formula & system & method & remark & E$_{int}$ at R = 2 Å [eV] & E$_{int}$ at R = 2.2 Å [eV] & E$_{int}$ at R = 2.4 Å [eV] & E$_{int}$ at R = 2.6 Å [eV] & E$_{int}$ at R = 2.8 Å [eV] \\
\hline
isolated neutral Cr–Sr atom pair & lowest-energy state found, with respect to the isolated atoms & scalar-relativistic Hartree-Fock & not checked against measurements & 4.874 & 2.996 & 1.919 & 1.251 & 0.744 \\